clean Mo(110), ordered monolayer of C6H6O (R-OH → RO* + ½ H2, R = phenyl), 4.77 molecules per nm², 2 per cell / rev-vdW-DF2 (remark: this kind of calculation missed its lab check; such changes were mostly too negative) / overlayer-induced change in work function ΔW: -1.54 eV
clean β-Ga2O3(010) slab, ordered monolayer of the alcohol C4H10O (R-OH → RO* + H*, R = butyl, H* on a surface anion), 4.37 molecules per nm², 3 per cell / BEEF-vdW on rev-vdW-DF2 geometries (remark: this kind of calculation missed its lab check; such changes were mostly too negative; includes a rearrangement of the surface) / work function change upon coating (vacuum level shift, no band bending): -1.21 eV